Computed values

## Na5Cl4Br (space group R-3m)
PBEsol results
energy of formation: -1.82 eV per atom

## CdHgSTe (space group R3m)
optB86b-vdW results
remark: doubtful: it includes the strain energy of another functional's geometry
energy of formation: -0.31 eV per atom

## Sn3Si (space group R3m)
TPSS results
energy of formation: 0.12 eV per atom

## ZnMgTe2 (space group Cmmm)
PBE results
energy of formation: -0.62 eV per atom

## RhLiRb2Cl6 (space group P-3m1)
PBEsol results
energy of formation: -1.52 eV per atom

## Ga3As2Sb (space group P3m1)
PBE+D3 results
remark: doubtful: it includes the strain energy of another functional's geometry
energy of formation: -0.26 eV per atom

## In2B3N4P (space group Imm2)
PET-OMat-S+D3(BJ) (machine-learned potential) results
energy of formation: -0.10 eV per atom

## InAuNI (space group R3m)
PET-OMat-S (machine-learned potential) results
remark: doubtful: it includes the strain energy of another functional's geometry
energy of formation: 0.45 eV per atom

## Ti2HfPb3O9 (space group Pm)
LDA results
remark: doubtful: it includes the strain energy of another functional's geometry
energy of formation: -2.68 eV per atom

## SnSi7C8 (space group Cm)
LDA results
remark: doubtful: it includes the strain energy of another functional's geometry
energy of formation: -0.08 eV per atom

## Cu2OSe (space group R-3m)
PBEsol results
energy of formation: -0.25 eV per atom

## PdZnPb2O6 (space group R3)
r2SCAN results
remark: doubtful: it includes the strain energy of another functional's geometry
energy of formation: -1.04 eV per atom

## CdZnSi2O6 (space group R3)
SevenNet-l3i5 (machine-learned potential) results
energy of formation: -2.04 eV per atom

## ZnCdPF (space group P-6m2)
LDA results
energy of formation: -0.92 eV per atom

## WSi2 (space group P6/mmm)
PBE results
remark: doubtful: it includes the strain energy of another functional's geometry
energy of formation: 0.31 eV per atom
experimental value: WSi2 (I4/mmm): formation enthalpy -94.1 kJ/mol, or -0.325 eV/atom (298 K)

## Pb6SnGe7 (space group C2)
vdW-DF-C09 results
remark: doubtful: it includes the strain energy of another functional's geometry
energy of formation: 0.27 eV per atom